DFT results

PBEsol run on Mg2Rh3In (Cmmm, #65), -1.5% uniaxial strain along [100] (remark: without LO-TO splitting) finished: highest zone-center phonon frequency = 318 cm-1
HSE06 run on KNa4CuO2Se (P4/mmm) finished: formation energy = -1.16 eV/atom
optB86b-vdW run on MgZnZr2Bi2 (Imma) finished: density of states within about 0.4 eV of the Fermi level = 0.477 states/eV per atom
HSE06 run on Pb4SSeTe2 (R3m), at 3 GPa finished: calculated band gap = 0.79 eV
r²SCAN run on ordered Ti0.75Zr0.25 (P-6m2, #187), on the lattice of Sc3Zr finished: density of states within about 0.2 eV of the Fermi level = 1.329 states/eV per atom, mean Fermi velocity = 2.217 10⁵ m/s, Drude plasma energy (mean over directions) = 2.841 eV, Drude plasma energy (in the basal plane) = 3.096 eV, Drude plasma energy (along c) = 2.248 eV, resistivity times mean free path, ρλ (mean over directions) = 17.01 10⁻¹⁶ Ω m²
PBEsol run on Cs5AuBr4 (I4/mmm, #139) finished: hole mass (harmonic mean over directions) = 0.832 m_e, shear modulus (Hill average) = 5.44 GPa, Young's modulus (Hill average) = 14.19 GPa, elastic constant C11 = 19.04 GPa, elastic constant C12 = 13.49 GPa
PBEsol run on ordered VW0.5Mo0.5 (Fm-3m, #225), at 3 GPa finished: volume = 13.9 Å³/atom
PET-MAD-S 1.6 (machine-learned potential) run on ordered FrCs1.5Rb0.5H3 (Cm, #8) finished: volume = 31.9 Å³/atom
MACE-MPA-0 (machine-learned potential) run on Li2AlIrO4 (P2/m, #10), +2% biaxial strain in the (100) plane finished: energy relative to the unstrained cell = 8.022 meV/atom, mean in-plane stress, positive in tension = 6.840 GPa
PBEsol run on ordered K0.5Rb0.5HF2 (I422, #97), at 4 GPa finished: lowest optical phonon at the zone centre (negative if imaginary) = 70.52 cm⁻¹, mean electronic relative permittivity = 2.059, long-wavelength refractive index (mean over directions) = 1.435, birefringence (extraordinary less ordinary index) = -0.018
vdW-DF-cx run on WHfS3Se (P3m1, #156) finished: density of states within about 0.2 eV of the Fermi level = 0.247 states/eV per atom
r²SCAN run on ordered Ga0.5Al0.5As0.25Sb0.75 (R3m, #160), on the lattice of Ga2Al2PSb3 finished: lowest optical phonon at the zone centre (negative if imaginary) = 40.91 cm⁻¹
PBEsol run on base-centered orthorhombic (BCO) NiTi finished: calculated band gap = 0.00 eV; vs experimental value: NiTi (phase not stated): band gap 0 eV (metallic, no gap)
r2SCAN+D3(BJ) run on TaPt6Al (P4/mmm) finished: volume = 15.0 Å³/atom
HSE12s run on Co6ZnGaGe4 (P6/mmm) (remark: doubtful: the cell isn't fully relaxed) finished: density of states within about 0.4 eV of the Fermi level = 0.353 states/eV per atom, spin polarisation near the Fermi level = -15.86 %, largest spin moment on one atom = 2.056 μB
r2SCAN+D3(BJ) run on Bi2S2Se (R3m, #160) finished: volume = 27.0 Å³/atom
PBEsol run on Ir4Cd4AlB (C2/m) finished: bulk modulus = 161 GPa
PET-MAD-S 1.6 (machine-learned potential) run on HfTaNb4N6 (P-6m2) finished: volume = 10.8 Å³/atom
GW (G0W0@HSE06) run on Tl2ZnGeS4 (I-42m, #121) finished: calculated smallest direct gap = 1.789 eV
PBEsol run on ordered Ba0.8Ca0.2Te (I4/mmm, #139), +2.4% biaxial strain in the (110) plane, other dimensions held finished: calculated band gap = 1.45 eV
r2SCAN+D3(BJ)-ATM run on MgIn2GeN4 (I-42m, #121) finished: formation energy = -0.42 eV/atom
HSE06 run on ordered BeSe0.4Te0.6 (I-4m2, #119) finished: mean electron effective mass = 0.39 m_e
PBE0 run on ordered Mg0.2Cd0.8S (R3m, #160), -3.6% biaxial strain in the (11-20) plane, other dimensions held finished: calculated smallest direct gap = 3.152 eV, energy relative to the unstrained cell = 29.04 meV/atom, mean in-plane stress, positive in tension = -5.547 GPa
OFR2 run on AgAuIn4 (P4/mmm, #123) finished: density of states within about 0.4 eV of the Fermi level = 0.349 states/eV per atom